formula & space group & system & functional & remark & result & experimental value \\
\hline
orthorhombic ScFeC$_2$ & Amm2 & (001) biaxial strain, ε = -0.8% & HISS & - & average DOS within approximately ±0.2 eV of the Fermi level 0.231 states/eV per atom; spin polarization near the Fermi level -42.79 %; largest local spin magnetic moment μ$_{spin}$ 1.973 Bohr magnetons & - \\
D019 Fe3Ga & P63/mmc & spins 120° order & PBEsol & - & net magnetic moment μ 0.00 μB per atom & - \\
cubic CuIr$_7$ & Fm-3m & - & HISS+SOC & - & average DOS within approximately ±0.2 eV of the Fermi level 0.638 states/eV per atom & - \\
trigonal SbS & P-3m1 & - & HSE06 & - & computed bandgap 0.00 eV & - \\
tetragonal BaPbCl$_4$ & P4/mmm & - & r2SCANh & - & computed smallest direct gap 4.740 eV & - \\
cubic TiMo$_{15}$ & Pm-3m & - & HSE06 & - & bulk modulus B$_0$ 279 GPa & - \\
tetragonal Mo$_2$Au & I4/mmm & - & r2SCAN & - & a-axis length 2.679 Å; lattice parameter c 13.48 Å; ρ 13.35 g/cc; mean nearest-neighbor separation 2.679 Å; minimum first-shell coordination distance d$_{min}$ of Au 2.679 Å; distance from gold to the furthest atom in its first coordination sphere 2.936 Å & - \\
monoclinic Li$_2$Ge$_2$S$_3$ & C2/m & - & HSE06 & - & ρ 2.940 g/cc; mean nearest-neighbor separation 2.350 Å; a-axis length 12.83 Å; b-axis length 3.944 Å; lattice parameter c 6.344 Å; conventional unit cell angle β 116.1 ° & - \\
rhombohedral Ta$_2$NbB$_6$ & R-3m & - & LAK & doubtful: it includes the strain energy of another functional's geometry & heat of formation -0.67 eV/atom & - \\
tetragonal Li$_4$UO$_5$ & I4/m & - & HSE06 & - & computed bandgap 4.14 eV & - \\
orthorhombic YPt$_2$B$_2$ & Fddd & - & SCAN & - & average DOS within approximately ±0.2 eV of the Fermi level 0.370 states/eV per atom & - \\
trigonal Rh$_4$NiCu$_5$ & P3m1 & (0001) biaxial strain, ε = +1% & PET-OMat-S (machine-learned potential) & - & V/N 13.0 Å³/atom & - \\
cubic AuPbBi & F-43m & - & r2SCAN & - & V/N 28.7 Å³/atom & - \\
orthorhombic Ti$_4$MoGeSi$_2$ & Imm2 & - & HISS & - & average DOS within approximately ±0.4 eV of the Fermi level 0.421 states/eV per atom & - \\
Ag2Cr3TaS8 & R-3m & spins up-up-down & LDA & - & computed bandgap 0.00 eV & - \\
tetragonal ZrFeNi$_6$ & P4/mmm & - & MACE-MPA-0 (machine-learned potential) & - & bulk modulus B$_0$ 192 GPa & - \\
tetragonal Ba$_3$ZnP$_2$O & P4/mmm & - & optB88-vdW & - & harmonic mean of the directional hole effective masses 0.324 m0 & - \\
monoclinic C$_6$H$_{14}$N$_2$ & P2$_1$/c & (001) biaxial strain, ε = +2.25% & r2SCAN+D3(BJ)-ATM & - & harmonic mean of the directional hole effective masses 2.336 m0 & - \\
Ba2Ag4CuGe3 & P-4m2 & - & vdW-DF2 & - & V/N 25.8 Å³/atom & - \\
tetragonal Nb$_5$MnRh$_4$ & P4/mmm & - & HSE06 & - & V/N 15.2 Å³/atom & - \\
orthorhombic WIr$_2$Co & Ama2 & - & rVV10+SOC & - & net magnetic moment μ 0.13 μB per atom & - \\
InF & - & freestanding sheet & PBEsol & - & mean 2D Young's modulus 16.68 N/m & - \\
Y6AlN7 & I4/mmm & - & PBEsol & - & V/N 13.7 Å³/atom & - \\
rocksalt PuSb & - & - & PBEsol & doubtful & average DOS within approximately ±0.2 eV of the Fermi level 4.208 states/eV per atom & - \\
trigonal Hf$_2$ZrS$_4$Te$_2$ & P-3m1 & - & rev-vdW-DF2 & - & computed bandgap 0.00 eV & - \\
ScAgGa & P-62m & - & PET-OMat-S (machine-learned potential) & - & V/N 18.7 Å³/atom & - \\
monoclinic ordered In$_{0.6}$Ga$_{0.4}$As & C2 & (100) biaxial strain, ε = +2.4% & PBEsol & - & E$_{strained}$ − E$_{unstrained}$ 8.088 meV per atom; mean in-plane stress (negative in compression) 2.149 GPa & - \\
cubic ordered AmAs$_{0.25}$P$_{0.75}$ & Pm-3m & - & PBEsol & - & a-axis length 5.679 Å; ρ 10.34 g/cc; mean nearest-neighbor separation 2.840 Å & - \\
cubic Os$_3$Al & Fm-3m & - & PBEsol+SOC & - & computed bandgap 0.00 eV & - \\
face-centered cubic Ar & - & at a pressure of 1.5 GPa & HSE06+D3 & - & a-axis length 5.059 Å; ρ 2.049 g/cc; mean nearest-neighbor separation 3.577 Å; minimum first-shell coordination distance d$_{min}$ of Ar 3.577 Å; distance from argon to the furthest atom in its first coordination sphere 3.577 Å; volume change -23.87 % & Ar (fcc, Fm-3m) at ambient pressure: a = 5.31 Å (lower-temperature entry of two); Ar (solid, Fm-3m) at ambient pressure: density = 1.636 g/cm³ (solid near melting point) \\
orthorhombic NiAg$_3$O$_6$ & Cmmm & - & r2SCAN+rVV10 & - & heat of formation -0.15 eV/atom & - \\
RbLaS2 & R-3m & - & PBEsol & - & elastic tensor component C$_{13}$ 24.09 GPa; elastic tensor component C$_{33}$ 61.07 GPa; elastic tensor component C$_{44}$ 21.94 GPa; ν$_H$ 0.261; polycrystalline longitudinal elastic wave velocity v$_l$ 4.207 km/s; aggregate shear-wave velocity V$_S$ 2.392 km/s & - \\